DFT results

## gas-phase dissociative electron attachment e⁻ + Co(iPr-amd)2 → Co(iPr-amd)⁻ + iPr-amd, iPr-amd: N,N'-diisopropylacetamidinato
PBE0-D3(BJ)//ωB97X-D3(BJ) results
remark: not checked against measurements; a ground state's spin is unsure
0 K thermochemical threshold energy: 3.73 eV

## OH-terminated α-cristobalite SiO2(101) with 4.9 single Si-OH groups per nm², band of the O-H stretch of weakly hydrogen-bonded OH bonded to Hf and Si (one mode per cell) at the reacting site after the step O-HfCl3* + tBuOH → O-HfCl2(OtBu)* + HCl (earlier: HfCl4 binds at O-H and loses Cl as HCl), in-plane cell area of 1.6 nm²
r²SCAN+rVV10 results
remark: the product may have lower forms
mean bond length ⟨r⟩ of the stretching bonds: 0.973 angstrom
axial component of the bond's Cartesian interatomic force constant: 44.7 eV/Å²
H···O hydrogen-bond length: 2.41 angstrom

## the reaction Ir(CH2CHCH2)(CO)* → Ir(CO)* + CH2CHCH2* on Ir(100)
r²SCAN+rVV10//rev-vdW-DF2 results
remark: the same calculation in rev-vdW-DF2 missed its lab check
energy barrier for the surface reaction from the adsorbed initial state: 0.38 eV

## the third transition state in the aqueous cleavage of the Si-N bond of Si(OH)2F-NHSiH3 (a cluster model of silicon nitride) by F⁻ with NH4⁺, 3 further explicit waters, etchant at 1 mol/L, its parts already together, associative path; at this point: Si-N breaks and H transfer
ωB97M-V/SMD//B3LYP-D4 results
Wiberg bond order (WBO) of the silicon–nitrogen bond to the leaving group: 0.13
IAO charge on the central Si atom: 2.00 e
leaving-nitrogen IAO charge: -0.99 e

## dissociation of SiCl2N(C(CH3)(NCH3))(CH3)* into Me-amd* and SiCl2* on Co/Si-terminated CoSi2(110), Me-amd: N,N'-dimethylacetamidinate
r²SCAN+rVV10//rev-vdW-DF2 results
remark: not checked against measurements
ΔrE for separately adsorbed species: 0.13 eV

## Se on S's site beside a vacancy of S across the layer in free-standing monolayer 2H-WS2
r²SCAN+rVV10 results
remark: not checked against measurements
association energy for neutral pair from neutral constituents (isolated defects minus complex): -0.06 eV

## hafnon (HfSiO4), (Ti_{Hf} + Al_{Si}) complex, charge +2, spin 3/2, about C1 symmetry, nucleus: Si with 4 O at 1.60 to 1.66 Å, 3.52 Å from the atom with the most spin
DFT-HSE06 results
site spin magnetisation (Voronoi-cell integration): -0.009 electrons
s-projected spin magnetization within the atom's PAW sphere: -0.004 electrons
l = 1 component of the spin population in the atom's PAW sphere: -0.010 electrons
d-orbital spin population in the atom's PAW sphere: 0.002 electrons

## a shorted capacitor of polar (Pca21) Hf0.5Zr0.5O2 (001) between Ti-ended TiN(111) electrodes, 8 cation planes thick, ordered alloy, rock-salt TiN strained to fit the film, abrupt single-domain model, polarization counted from cubic fluorite, polarized from bottom to top, with one added O atom between cation planes 4 and 5 from the bottom, one per 79 Å², neutral cell
PBEsol with a finer k-mesh on r²SCAN+rVV10 geometries results
remark: not checked against measurements; the added atom left the layer that it was put in; the film became distorted at an interface
E_f of the added O vs. O2 at 0 K (uncorrected): -4.34 eV

## InAlP2 (P-4m2) with S on 1.56% of the P sites (3.4×10²⁰ cm⁻³), ordered alloy, periodic array of neutral dopants, at the undoped r2SCAN lattice, no spin-orbit coupling
LAK on r²SCAN geometries results
remark: the same calculation in HSE06 missed its lab check
c-axis optical effective mass of the undoped host at the same electron density in the rigid-band approximation: 0.331 m0
rigid-band optical mass m*_opt perpendicular to c of the undoped crystal at matched electron density: 0.555 m0

## bilayer of a-Al2O3 on top of a-InGaZnO4, added N atom (bonded to 3 Al at 1.80 to 1.82 Å; 1.8 Å into the amorphous Al2O3 from the interface) at an O vacancy with added N (charge -1; 1.8 Å into the amorphous Al2O3 from the interface) in a stack
DFT-HSE06 results
remark: one small model of the interface
ground-state IAO charge of N: -1.15 e

## 3C-SiC in F-43m, (H_{i} + B_{C}) complex, 3C polytype, charge 0, C2v symmetry, atom: the defect's B, with 1 H and 4 Si as neighbours
DFT-r2SCAN results
largest principal self-force constant with all other atoms frozen: 38.7 eV/Å²
middle eigenvalue of the on-site force-constant matrix with all other atoms held fixed: 25.8 eV/Å²
minimum principal value of the onsite force-constant tensor Φii (all other atoms clamped): 15.3 eV/Å²

## outward diffusion of B at the Al-terminated γ-TiAl(110) surface, indices of the four-atom cell, 1.5 B atoms/nm², from its most stable site up to 2.15 Å deep to that on the surface
BEEF-vdW + harmonic transition-state theory on rescaled rev-vdW-DF2 geometries and vibrations results
remark: not checked against measurements
log₁₀(k/s⁻¹) at 200 °C: -5.0
log₁₀(k/s⁻¹) at 300 °C: -1.8
log₁₀(k/s⁻¹) at 400 °C: 0.4

## (0001)-oriented β-Si3N4 with 6.0 NH2 and 6.0 NH surface species per nm², band of the antisymmetric Si-Cl stretch of Cl bonded to Si (one mode per cell) at the reacting site after the step N-H* + SiHCl3 → N-SiHCl2* + HCl, in-plane cell area of 1.5 nm²
r²SCAN+rVV10 results
remark: the product may have lower forms; less sure, as it couples to atoms that were held
contribution of the assigned motion to the band: 69 %

## reaction AlI3* → AlI2* + I* on Al-terminated θ-CuAl2(001) precovered with 2.2 dmap per nm², 1.83 nm² cell, dmap: 1-dimethylamino-2-propoxide
rev-vdW-DF2 results
remark: this method missed its lab check on clean surfaces' barriers; the surface itself rearranges; any barrier to entering the layer is left out
TS energy vs. gas-phase reactant: -1.92 eV

## In silicate In-O scission by HF2⁻ (In(OH)2(H2O)-OSi(OH)3 cluster, aqueous phase), 1 M etchant, 3 more waters treated explicitly, bond from the metal to the incoming group forms first
ωB97M-V/C-PCM//B3LYP-D4 results
remark: this method missed its lab check; includes the metal's uptake of water; the metal may hold too few waters; forms with a further bridge, which can be much lower, were left out
free-energy change from the separated reactants to the third intermediate at 25 °C (scissile bond intact, incoming non-water group coordinated to the metal): -72.1 kJ/mol
TS4 Gibbs energy ΔG referenced to the separate reactants at 25 °C (In–O bond rupture): -55.1 kJ/mol
Gibbs free energy of the product complex relative to the separated reactants at 25 °C: -77.1 kJ/mol

## third transition state in the aqueous cleavage of the Si-O bond of Si(OH)3-OH by HF, 4 further explicit waters, etchant at 1 mol/L, associative path; at this point: Si-O breaks
ωB97M-V/SMD//B3LYP-D4 results
Wiberg bond order (WBO) of the silicon–oxygen bond to the leaving group: 0.19
IAO charge on the central Si atom: 1.96 e
leaving-oxygen IAO charge: -0.77 e